Simulation summary

## Nb3B2 (P4/mbm)
r2SCAN results
R at 555 nm: 54 %
absolute reflectance anisotropy between polarizations at 555 nm: 1 points

## BaO9Sn3Sr2 (C2)
r2SCAN+rVV10 results
cell volume per atom: 13.4 Å^3/atom

## S2W (P63/mmc)
PBEsol, with HSE06's band energies results
momentum relaxation time τ_m for holes: 370 fs
c-axis hole mobility (tetragonal, trigonal or hexagonal crystal): 640 cm² V⁻¹ s⁻¹
μ_p along the axis of maximum hole mobility, from full matrix elements: 1500 cm² V⁻¹ s⁻¹
absolute value of the Seebeck coefficient S at p = 10¹⁸ cm⁻³ (p-type, same model): 360 uV/K
hole density-of-states effective mass (HSE06 bands): 0.54 m_0
basal-plane electron mobility (tetragonal, trigonal or hexagonal crystal): 340 cm² V⁻¹ s⁻¹

## Dy2Fe3Ni (R-3m), wavelength: 633, thickness: 10
r2SCAN, for the best-conducting or the mean polarisation results
remark: above a zero of ε1 at 0.53 eV that is too damped to count
lowest plasmon energy (best-conducting or mean polarization): 14.70 eV

## murdochite-type MnNi6O8 (Fm-3m)
HSE06 results
highest Γ-point phonon frequency without LO–TO splitting (HSE06): 622 1/cm
IR intensity of the strongest mode (HSE06): 4017 km/mol per formula unit
total IR intensity per unit volume (HSE06): 60.17 km/mol per Å³
HSE06 IR intensity ratio I_max/ΣI: 46 %
position of the strongest IR peak (HSE06): 419 1/cm

## NOTi4 (P2/m)
r2SCAN results
electrical resistivity at 300 K: 43.6 μΩ cm

## ScFe2 (Fd-3m), (311) surface
r2SCAN results
electron work function: 3.68 eV

## As2CaO6 (P-31m)
r2SCAN, harmonic results
min ω_opt(Γ) (r2SCAN, < 0 if imaginary): 193 1/cm
highest Γ-point phonon frequency without LO-TO splitting (r2SCAN): 758 1/cm
minimum r2SCAN phonon frequency at cell-doubling zone-boundary points (negative if imaginary): 79 1/cm
frequency of the most unstable phonon mode from r2SCAN (negative, or 0 if all modes are stable): 0 1/cm
ω_max (r2SCAN): 786 1/cm
r²SCAN mean phonon frequency: 436 1/cm

## B3V2 (Cmcm)
r2SCAN results
formation energy from the elements: -0.85 eV atom⁻¹
experimental value: formation enthalpy = -345.18 kJ/mol (298 K)

## AlCaLaO4 (I4mm)
r2SCAN results
formation energy from the elements: -3.47 eV atom⁻¹

## BiSb2Te3 (P-3m1), (0001) surface
r2SCAN+rVV10 results
electron work function: 4.55 eV

## Ca5O15Ta4 (P-3c1), (0001) surface
r2SCAN results
VBM depth below vacuum: 5.91 eV